ωB97M-V//ωB97X-D3(BJ) gives gaseous Ru(CH3)2F3 a GS spin multiplicity of 4.
optB88-vdW//rev-vdW-DF2 predicts that the splitting of surface-bound Si2H6 into 2 surface-bound SiH3 fragments on molybdenum(321) with a pre-existing silicon coverage of 5.4 atoms per nm² (slab area 1.11 × 10⁻¹⁴ cm² per cell) (remark: not checked against measurements; an adsorbate has partly split; it may split as it lands; an adsorbed state may be short-lived) has a ΔE_r (each adsorbed species calculated separately) of -0.86 eV.
LAK ΔSCF on r²SCAN geometries gives a Zn atom (with a share of the trapped electrons; neighbours O at 1.96, 2.01 and 2.15 Å; nearest metal Ga at 2.70 Å; 2.2 Å from the defect) at interstitial H (charge -1; as a hydroxyl; nearest metals Zn at 2.2 Å, Zn at 2.4 Å, Zn at 2.5 Å, In at 3.0 Å and In at 3.1 Å) in In-Ga-Zn oxide (amorphous, 3:2:1 metal atomic ratio) (remark: not checked against measurements; a learned potential made the glass; the structure isn't a minimum in HSE06; it may ionize in a larger cell; metals trap two of the electrons, and in HSE06 such forms are almost never as stable as charge +1; without the cell's charged background, about 0.2 eV higher per unit of positive charge) a XPS chemical shift ΔE_b of the Zn 2p level relative to its mean in the defect-free film of -0.01 eV.
rev-vdW-DF2 predicts that the band of the Si-O stretch of O bonded to Hf and Si (mixed with the Hf-O stretch of O bonded to Hf and Si; one mode per cell) at the reacting site before the step O-Hf(OMe)3* → O-HfH(OMe)2* + H2C=O (earlier: Hf(OMe)4 monomer binds at O-H and loses OMe as MeOH) on (101)-oriented alpha-cristobalite SiO2 with 4.9 Q3 Si-OH surface sites per nm² (computational cell 1.6 nm² in area) has a mean bond distance of the stretching bonds of 1.616 Å.
GGA-PBEsol gives N diffusion along the Σ9 (221)[1-10] symmetric tilt grain boundary in fcc Cu (remark: the same calculation in r2SCAN missed its lab check) an activation enthalpy of diffusion in the [1-10] direction, including any defect formation enthalpy of 0.25 eV, an activation enthalpy of diffusion in the [11-4] direction, including any defect formation enthalpy of 1.12 eV, an activation energy in the easiest direction minus the bulk value of -0.83 eV and an effective boundary activation energy with segregation, Q_gb + E_seg, minus the bulk activation energy (lowest-Q direction) of -1.44 eV.
PBEsol on r²SCAN+rVV10 geometries predicts that a ferroelectric Pca2_1 ZrO2(001) film sandwiched between Ti-terminated TiN(111) electrodes under short-circuit conditions (8 cation planes thick, rock-salt TiN strained to fit the film, abrupt single-domain model, polarization counted from cubic fluorite, with 1/2 O removed and 1/2 N added for each outermost cation at its top interface, polarized away from the top interface) (remark: not checked against measurements; includes any change in the interface's reconstruction) has an energy change from the stoichiometric interface (relative to O2 and N2 at 0 K, uncorrected) of 1.95 eV per O replaced.
r²SCAN gives amorphous Ru72B28 with one Ru atom replaced by Au (mean value over the sites sampled) (remark: not checked against measurements; a learned potential made the glass; some hops differ from the host atom's; sites were chosen for an easy hop of the host's atom) an attractive interaction energy with a neighbouring Ru vacancy (negative if repulsive) of 0.42 eV.
PW6B95-D3(BJ)//ωB97X-D3(BJ) predicts that the gas-phase silylation Ni(CH2CHCH2)Cp + Si2Cl6 → Ni(SiCl3)Cp + SiCl3CH2CHCH2 (remark: not checked against measurements; a far lower saddle may exist) has a 298 K enthalpy of the transition structure for elementary step 1 of 2 on the singlet PES relative to infinitely separated reactants of 113.3 kJ/mol.
r²SCAN+rVV10 predicts that a slab model of the cubic ZrO2 (111) surface (Fm-3m, free-standing, 5 cation layers) (each face with 2 O exchanged for NH per 45 Å²) (remark: not checked against measurements; the film left that phase as it relaxed, and what it became depends on the search) has a distance between cation planes 1 and 2, counting inward from the surface (average of top and bottom faces) of 2.943 Å and a distance between cation planes 2 and 3, counting inward from the surface (average of top and bottom faces) of 2.982 Å.
GGA-PBEsol predicts that Co/Ir(110) (single adatom) has a d_min(adatom–Ir) at the saddle point of the lowest-energy hopping path of 2.33 Å, a height above the topmost atom of the clean surface at the saddle point of the lowest-barrier hop of 1.15 Å, a Bader charge at the transition state of the lowest-barrier hop of 0.39 e and an absolute Hirshfeld spin moment of the adatom at the saddle point of the easiest hop of 2.02 Bohr magnetons.
CCSD(T)//ωB97X-D3(BJ) gives the gas-phase protolysis SiH(N(CH3)2)(NH2)2 + NH3 → Si(N(CH3)2)(NH2)3 + H2 an enthalpy of reaction at 298 K of -59.3 kJ/mol.
r²SCAN on HSE06 geometries predicts that a N monovacancy neighboring a substitutional Zr impurity at the Al site in wurtzite AlN (charge -1, spin 1/2, about Cs symmetry, nucleus: N with 4 Al at 1.85 to 1.94 Å, 3.71 Å from the atom with the most spin, mean of 2 alike) (remark: in a test radical the isotropic part was over 25% off the all-electron value) has an isotropic part of the nitrogen-14 hyperfine tensor of 2.06 MHz and an axial part b of the ¹⁴N hyperfine interaction (A∥ = a_iso + 2b) of 0.60 MHz.
r²SCAN predicts that an extra Y atom in amorphous Ru37Ta37N26 (relaxed from the largest voids, mean over sites) (remark: a learned potential made the glass) has a Q_B(Y) at the TS of the lowest-E_a hop of 1.71 e, a Bader volume of Y at the transition state of the easiest hop of 12.9 Å³, a magnetic moment of Y at the saddle point of the lowest-barrier hop of 0 Bohr magnetons and a nearest-neighbour distance of Y at the saddle point of the lowest-barrier hop of 2.20 Å.
PBEsol ΔSCF on r²SCAN+rVV10 geometries gives a C atom (in C4H10AlO; bonded to 3 H and Al) of the adsorbed product of the step O-H* + AlMe2(OiPr) → O-AlMe(OiPr)* + CH4 on hydroxylated monoclinic (-111) HfO2 with surface densities of 2.3 × 10¹⁴ cm⁻² terminal OH, 2.3 × 10¹⁴ cm⁻² bridging OH and 2.3 × 10¹⁴ cm⁻² H2O (at a coverage of 0.76/nm²) (remark: not checked against measurements; the product may have lower forms) a ΔE_B(C 1s) relative to gaseous Me2AlOiPr (reference C bound to 3 H and Al) of -0.98 eV.
LAK on r²SCAN geometries gives an O atom (bonded to 1 In and 3 Zn at 1.98 to 2.14 Å) in In-Ga-Zn oxide (amorphous, 1:3:6 metal atomic ratio) (pristine structure from quench run 5) (remark: such values missed their lab check; a learned potential made the glass) a ¹⁷O quadrupolar coupling constant C_Q of -3.40 MHz.
r²SCAN gives substitutional W on the Ti site at the coherent C54 TiSi2(001)/O-terminated α-quartz SiO2(0001) interface (substitution for Ti, distance to interface plane 1.3 Å, 1 solute/0.59 nm², 1:1 surface cells, twisted by 0.1°, SiO2 strained by -2.9% and -3.4% in plane, shortest axis a and longest c) (remark: not checked against measurements; an idealized interface, with no sites tried inside the SiO2) a segregation energy relative to a substitutional site in bulk TiSi2 (negative = favorable segregation) of 0.41 eV.
r²SCAN+rVV10 gives the reaction Ge-Se + HF → Ge-F + H-Se of one molecule with one Ge-Se bond in a-GeSe2 (attack on Ge bonded to 4 Se, cleaving one typical 2.38 Å bond to Se that bridges 2 Ge at 80°) (remark: barely checked against measurements; a learned potential made the glass; probably about 0.2 eV too low, to judge by coupled cluster on molecules) an E_TS (vs. free gas + empty glass) of 0.92 eV and an activation energy relative to the molecule's lowest-energy state next to the bond of 1.29 eV.
HSE gives H at an interstitial site neighboring a substitutional Ga impurity at the Mg site in cubic MgO (space group Fm-3m) (charge -1, spin 1/2, about C3v symmetry, nucleus: Mg with 6 O at 1.94 to 2.13 Å, 4.21 Å from the atom with the most spin, mean of 3 alike) (remark: this charge is never the stable one; the isotropic part lacks core polarization) a ²⁵Mg principal hyperfine coupling constant of smallest magnitude of -2.60 MHz, a principal value of A(²⁵Mg) with the second-largest magnitude of -2.60 MHz and a ²⁵Mg HFC principal component A_ii (largest in magnitude) of -3.05 MHz.
RPBE on rescaled r²SCAN geometries gives a free-standing 0.66 nm thick (001) film of Al3Hf (space group I4/mmm) (D022 structure, 3 atomic layers, both faces Al-terminated, 300 K, current along [010]) (remark: not checked against measurements) a width-normalised Sharvin conductance G_Sh/W of 4.67 G₀/nm, a ballistic electrical conductance divided by cross-section area of 0.538 ×10¹⁵ S/m², a conductance per unit cross section relative to bulk in the ballistic limit of 1.06 and a conductivity normalised by its bulk value at the same constant τ of 0.885.
HSE06 on r²SCAN geometries predicts that an O atom (bonded to 2 In and 2 Zn; 2.41 Å from the defect) at interstitial H (charge -1; as H on metal; nearest metals Zn at 1.6 Å, Zn at 1.9 Å, In at 2.0 Å, Zn at 2.2 Å and In at 3.4 Å) in amorphous In-Ga-Zn oxide (In:Ga:Zn = 5:1:6) (remark: such values missed their lab check; a learned potential made the glass; usually not the lowest form at this charge) has a ¹⁷O quadrupolar coupling constant C_Q of 2.71 MHz.
harmonic transition-state theory on RPBE//rev-vdW-DF2 predicts that the surface step Si3H8* + Cl* → SiH3SiH2SiH2* + HCl* on the Co/Si-terminated CoSi(100) surface at a preadsorbed Cl coverage of 8.5 nm⁻² (slab area 1.17 × 10⁻¹⁴ cm² per cell) (remark: the surface itself rearranges; it may split as it lands; the layer rearranges into a higher form than its reference, and a lower one may exist; the barrier may be too high, as the path starts above the reactants' lowest state) has a log10 of the site-normalized forward rate constant in s⁻¹ at unit coverages, 200 °C of -19.1, a log10 of the site-normalized forward rate constant in s⁻¹ at unit coverages, 300 °C of -13.8 and a log10 of the site-normalized forward rate constant in s⁻¹ at unit coverages, 400 °C of -10.1.
r²SCAN ΔSCF predicts that an O atom (bonded to 3 Hf at 1.99 to 2.31 Å; 2.7 Å from the defect's centre; 4.0 Å into the amorphous HfO2 from the electrode's outer plane) at interstitial O (1.9 Å into the amorphous HfO2 from the electrode's outer plane) in a stack of non-crystalline HfO2 confined between the (001) faces of two TiN electrodes (remark: atoms' shifts narrowly missed their lab check; one small model of the interface; the stack has a lower, rebuilt form; includes a wider rearrangement of the stack; atoms move off their sites) has an O 1s binding energy shift with respect to the same atom without the defect of -0.31 eV.
DD-RSH-CAM predicts that a substitutional Sr impurity at the Ta site in ferroelectric LiTaO3 (space group R3c) has a distance between Sr and its nearest neighbor O in the +3 charge state of 2.30 Å, a Δr(Sr) from the lattice site, q = +3 of 0.43 Å, a distance between Sr and its nearest neighbor O in the +1 charge state of 2.28 Å, a Δr(Sr) from the lattice site, q = +1 of 0.28 Å, a distance between Sr and its nearest neighbor O in the -3 charge state of 2.27 Å and a Δr(Sr) from the lattice site, q = -3 of 0.11 Å.
HSE gives a substitutional Mg impurity at the Ga site neighboring a substitutional Cl impurity at the O site in beta-Ga2O3 (most stable geometry for each charge state) (remark: not checked against measurements) a ΔV_rel (q = +1, E_F = E_V) of 13.5 Å³ and a relaxation volume at charge +1, Fermi level at the bottom of the conduction band of 20.9 Å³.